DFT results

- rhombohedral Al1 In1 O3 (R3c, no. 161), (11-20) facet, 7.7 Å thick film: DFT (PBEsol) γ_surf 1.4 J m⁻²
- orthorhombic F4 Fe1 Mg1 (Cmmm, no. 65), (100) facet, 10.0 Å thick film: DFT (PBEsol) mean nearest-neighbour distance 1.976 Å, distance between the top and bottom atomic planes of the slab 9.216 Å, minimum nearest-neighbour distance 1.880 Å